According to HSE06 hybrid DFT, a Zr_Hf-Zr_Hf pair in ferroelectric orthorhombic HfO₂ (charge -1, spin 1/2, about C1 symmetry, nucleus: Hf with 7 O at 2.04 to 2.27 Å, 3.52 Å from the atom with the most spin) (remark: hardly checked against measurements for such a metal; the electron may be partly the host's own; the isotropic part lacks core polarization) has a ¹⁷⁷Hf Fermi contact hyperfine interaction of 11.5 MHz and a dipolar ¹⁷⁷Hf hyperfine coupling constant T (A∥ = a_iso + 2T) of 0.33 MHz.